First-principles data

Within r²SCAN+rVV10, the reaction HfCp2Me2 → C12H15Hf* + H* (by C-H scission; HfCp2Me2 = bis(cyclopentadienyl)dimethylhafnium) at a full inhibitor layer of (dimethylamino)trimethylsilane (bound by SiMe3(NMe2) → SiC5H14N* + ½ H2; 1.9 per nm²) on bare Ru(0001) (1.57 nm² cell) (remark: the inhibitors move aside, over an unknown barrier) is found to have a C–H distance between the reacting atoms in the transition state of 1.50 Å, a H–Ru distance between the reacting atoms in the transition state of 1.66 Å and a C–Ru distance between the reacting atoms in the transition state of 2.07 Å.
The reaction Hf(NMe2)4 → C8H23HfN4* + H* (by C-H scission; Hf(NMe2)4 = tetrakis(dimethylamido)hafnium) at a full inhibitor layer of phenol (bound by phenol → C6H5O* + ½ H2; 2.7 per nm²), less one molecule per cell, on bare W(110) (1.48 nm² cell) was studied in r²SCAN+rVV10 (remark: an unconfirmed saddle), where its C–H distance between the reacting atoms in the transition state equals 1.78 Å, its H–W distance between the reacting atoms in the transition state equals 1.92 Å and its C–W distance between the reacting atoms in the transition state equals 3.13 Å.
Within r²SCAN+rVV10, the reaction Hf(NMe2)4 → C8H23HfN4* + H* (by C-H scission; Hf(NMe2)4 = tetrakis(dimethylamido)hafnium) at a full inhibitor layer of aniline (bound by aniline → C6H6N* + ½ H2; 3.0 per nm²) on bare Rh(111) (0.99 nm² cell) (remark: r2SCAN+rVV10's magnetism here may be an artefact) is found to have a C–H distance between the reacting atoms in the transition state of 2.05 Å, a H–Rh distance between the reacting atoms in the transition state of 1.63 Å and a C–Rh distance between the reacting atoms in the transition state of 3.61 Å.
Within r²SCAN+rVV10, the reaction Hf(NMe2)4 → C8H23HfN4* + H* (by C-H scission, on the surface's metal atoms; Hf(NMe2)4 = tetrakis(dimethylamido)hafnium) at a full inhibitor layer of (dimethylamino)trimethylsilane (bound by SiMe3(NMe2) → SiC5H14N* + ½ H2; 1.9 per nm²) on clean c-TaN(100), distorted (1.54 nm² cell) (remark: its electronic state is in doubt; the ideal slab's distortion is peculiar to this cell) is found to have a C–H distance between the reacting atoms in the transition state of 1.57 Å, a H–Ta distance between the reacting atoms in the transition state of 1.83 Å and a C–Ta distance between the reacting atoms in the transition state of 2.48 Å.
Within r²SCAN+rVV10, the reaction Ta(NtBu)(NMe2)3 → C10H26N4Ta* + H* (by C-H scission; Ta(NtBu)(NMe2)3 = (tert-butylimido)tris(dimethylamido)tantalum) at a full inhibitor layer of aniline (bound by aniline → C6H6N* + ½ H2; 2.6 per nm²) on clean (110) facet of Mo (1.54 nm² cell) (remark: an unconfirmed saddle) is found to have a C–H distance between the reacting atoms in the transition state of 2.07 Å, a H–Mo distance between the reacting atoms in the transition state of 1.93 Å and a C–Mo distance between the reacting atoms in the transition state of 3.97 Å.
The reaction HfCp(NMe2)3 → C11H22HfN3* + H* (by C-H scission; HfCp(NMe2)3 = (cyclopentadienyl)tris(dimethylamido)hafnium) at a full inhibitor layer of (dimethylamino)dimethyl(octyl)silane (bound by SiMe2(nOct)(NMe2) → SiC12H28N* + ½ H2; 1.3 per nm²), less one molecule per cell, on clean (111) facet of Cu (1.48 nm² cell) was studied in r²SCAN+rVV10, where its C–H distance between the reacting atoms in the transition state equals 1.84 Å, its H–Cu distance between the reacting atoms in the transition state equals 1.87 Å and its C–Cu distance between the reacting atoms in the transition state equals 3.43 Å.
Within r²SCAN+rVV10, the reaction AlHMe2 → C2H6Al* + H* (by C-H scission, on the surface's metal atoms; AlHMe2 = hydridodimethylaluminium) at a full inhibitor layer of aniline (bound by aniline → C6H6N* + ½ H2; 4.5 per nm²), less one molecule per cell, on TiN (100), bare (1.78 nm² cell) is found to have a C–H distance between the reacting atoms in the transition state of 1.71 Å, a H–Ti distance between the reacting atoms in the transition state of 1.79 Å and a C–Ti distance between the reacting atoms in the transition state of 2.15 Å.
Within r²SCAN+rVV10, the reaction Hf(NMe2)4 → C8H23HfN4* + H* (by C-H scission; Hf(NMe2)4 = tetrakis(dimethylamido)hafnium) at a full inhibitor layer of butanethiol (bound by BuSH → C4H9S* + H*; 3.6 per nm²), less one molecule per cell, on CoSi₂(111) terminating in a Si-Co-Si sandwich layer, without adsorbates (1.10 nm² cell) is found to have a C–H distance between the reacting atoms in the transition state of 1.58 Å, a H–Si distance between the reacting atoms in the transition state of 2.38 Å and a C–Si distance between the reacting atoms in the transition state of 2.79 Å.
The reaction CoCp2 → C10H9Co* + H* (by C-H scission; CoCp2 = bis(cyclopentadienyl)cobalt) at a full inhibitor layer of acetic acid (bound by AcOH → C2H3O2* + ½ H2; 6.8 per nm²) on clean (0001) facet of Co (1.47 nm² cell) was studied in r²SCAN+rVV10 (remark: an unconfirmed saddle; the inhibitors move aside, over an unknown barrier), where its C–H distance between the reacting atoms in the transition state equals 1.72 Å, its H–Co distance between the reacting atoms in the transition state equals 1.49 Å and its C–Co distance between the reacting atoms in the transition state equals 1.91 Å.
The reaction Ru(EtCp)2 → C14H17Ru* + H* (by C-H scission; Ru(EtCp)2 = bis(ethylcyclopentadienyl)ruthenium) at a full inhibitor layer of butanethiol (bound by BuSH → C4H9S* + H*; 2.5 per nm²), less one molecule per cell, on TiC (100), bare (1.21 nm² cell) was studied in r²SCAN+rVV10 (remark: an unconfirmed saddle), where its C–H distance between the reacting atoms in the transition state equals 1.37 Å, its H–Ti distance between the reacting atoms in the transition state equals 2.06 Å and its r‡(C–C) of the reacting pair equals 1.51 Å.
Within r²SCAN+rVV10, the reaction Ru(EtCp)2 → C14H17Ru* + H* (by C-H scission, on the surface's metal atoms; Ru(EtCp)2 = bis(ethylcyclopentadienyl)ruthenium) at a full inhibitor layer of aniline (bound by aniline + OH* → C6H6N* + H2O; 3.8 per nm²), less one molecule per cell, on model ruthenium native oxide, disordered RuO₂ on Ru(0001), OH density 3.8 per nm² (1.57 nm² cell) (remark: its electronic state is in doubt; one patch of a glass that a learned potential made; other bonds change too; the inhibitors move aside, over an unknown barrier) is found to have a C–H distance between the reacting atoms in the transition state of 1.29 Å, a H–Ru distance between the reacting atoms in the transition state of 2.46 Å and a C–Ru distance between the reacting atoms in the transition state of 2.19 Å.
Within r²SCAN+rVV10, the reaction Ru(tmm)(CO)3 → C7H5O3Ru* + H* (by C-H scission; Ru(tmm)(CO)3 = tricarbonyl(trimethylenemethane)ruthenium) at a full inhibitor layer of aniline (bound by aniline → aniline*; 1.3 per nm²) on bare Ir(111) (1.59 nm² cell) (remark: other bonds change too) is found to have a C–H distance between the reacting atoms in the transition state of 1.43 Å, a H–Ir distance between the reacting atoms in the transition state of 1.66 Å and a C–Ir distance between the reacting atoms in the transition state of 2.19 Å.